DFT results

## near-interface oxygen vacancy in a-ZrO$_2$/a-SiO$_2$, at a depth of 4.0 Å in amorphous ZrO$_2$ from interface 2, 3-fold coordinated by Zr
TASK results
remark: one site in one model; shallow levels aren't counted; a nearby site is lower; a lower state of another sort isn't counted; a charge that is stable in HSE06 wasn't tried in r2SCAN; a lower structure may be missing
lowest-formation-energy charge state with the Fermi level at the valence band edge of amorphous ZrO$_2$: 2 e
stable charge state at the CBM of amorphous ZrO$_2$: -1 e